First-principles data

HSEsol+SOC run on tetragonal Ca4Bi2O (I4/mmm, no. 139), S(O), site fraction 1/5 finished: calculated largest spacing between adjacent energy levels near the Fermi level = 0.900 eV, calculated HOMO-LUMO gap = 0.900 eV
HSEsol run on Au3AgSn3 (R-3) finished: density of states within about 0.4 eV of the Fermi energy = 0.294 states/eV per atom